Calculated properties

r2SCAN predicts that ZrTi3Sb2 in P-3m1 has a ΔEf of -0.51 eV per atom.

r2SCAN predicts that KPtF6 in R-3, no. 148 has a ΔEf of -1.93 eV per atom.